Simulation summary

We ran r²SCAN on CaHgGe (P6_3mc) and found that its field gradient Vzz (Hg) is 21.6 ×10²¹ V/m² and its field gradient's asymmetry (Hg) is 0.00.
When AuInAs2 (P2/m) is calculated with r²SCAN, the field gradient Vzz (Au) is 26.4 ×10²¹ V/m², the field gradient's asymmetry (Au) is 0.33, the quadrupole coupling size (Au) is 349 MHz and the highest NQR line (Au) is 177 MHz.
When La4Ir2F (Fd-3m) is calculated with r²SCAN, the field gradient Vzz (Ir) is 0.93 ×10²¹ V/m² and the field gradient's asymmetry (Ir) is 0.00.
When Cu2ZnGeTe4 (001) with a ZnGa2O4 (100) overlayer is calculated with r²SCAN+rVV10, the work of separation is 0.97 J/m² and the shortest distance across is 1.94 Å.
When Ta4W3 (I4/mmm) is calculated with r²SCAN, the permittivity at 633 nm (ε1) is 0.41.
We ran HSE on K3Li2GaF9 (P-3m1) and found that its calculated band gap is 0.23 eV.
We ran r²SCAN on Ba2CaSi4B2O14 (I-42m) (300 K) and found that its four phonon percent of heat carrying phonons scattering is 9 and its tunnelling percent of conductivity is 27.
When FeRhGe2 (Pmc2_1) is calculated with r²SCAN + SOC, the orbital moments (spins along b, Fe) is 0.067 μB.